DFT results

compound & space group & system & theory & remark & result \\
\hline
CuAlO2 & I-42d & +2.4% biaxial strain in the (001) plane, other dimensions held & rigid-ion Morse (force field) & - & energy relative to the unstrained cell 12.45 meV/atom; mean in-plane stress, positive in tension 8.346 GPa \\
Bi₂Hg₃S₂Cl₈ & C2/m & (001) biaxial strain, ε = -3% & r2SCAN+D3(BJ) & - & energy relative to the unstrained cell 8.688 meV/atom; mean in-plane stress, positive in tension -1.697 GPa \\
lead zirconate & Amm2 & -0.8% uniaxial deformation along [100] & PET-OMAD-S+D3(BJ) (machine-learned potential) & - & energy relative to the unstrained cell 0.576 meV/atom; uniaxial stress, positive in tension -1.641 GPa \\
ferric oxide & R-3c & uniaxially strained by +1.5% along [1-100], zero transverse strain & CHGNet 0.3.0 (machine-learned potential) & - & energy relative to the unstrained cell 1.513 meV/atom; uniaxial stress, positive in tension 2.989 GPa \\
Ga3AlAs4 & P3m1 & +1.5% biaxial strain in the (0001) plane, other dimensions held & PBEsol & doubtful & energy relative to the unstrained cell 5.475 meV/atom \\
MoWN₂ & P-6m2 & +1.2% shear deformation between [1-100] and [0001] & PET-OMAD-S (machine-learned potential) & - & energy relative to the unstrained cell 1.394 meV/atom; shear stress 3.638 GPa \\
TiZrHf₃N₅ & Imm2 & (001) biaxial strain, ε = +0.75% & SevenNet-l3i5 (machine-learned potential) & - & energy relative to the unstrained cell 1.817 meV/atom; mean in-plane stress, positive in tension 3.364 GPa \\
ZrSn4S10 & P-3m1 & +1.6% biaxial strain in the (0001) plane & PBE+D3(BJ) & - & energy relative to the unstrained cell 5.045 meV/atom; mean in-plane stress, positive in tension 2.261 GPa \\